First-principles data

Within r2SCAN+rVV10 with HSE06 band edges, a bilayer with SnO on top of MoTeS (remark: this method failed a lab check: barrier for holes) is found to have a hole barrier from the lower sheet into the upper of 0.0866 eV.

a bilayer with CF on top of SiH was studied in r2SCAN+rVV10 with HSE06 band edges (remark: this method failed a lab check: barrier for holes), where its hole barrier from the lower sheet into the upper equals 3.44 eV.

a bilayer with BiOCl on top of ZrSe<sub>2</sub> was studied in r2SCAN+rVV10 with HSE06 band edges (remark: this method failed a lab check: barrier for holes), where its hole barrier from the lower sheet into the upper equals 2.16 eV.

a bilayer with phosphorene on top of ZrS<sub>2</sub> was studied in r2SCAN+rVV10 with HSE06 band edges (remark: unreliable, as it has next to no gap; this method failed a lab check: barrier for holes), where its hole barrier from the lower sheet into the upper equals -1.49 eV.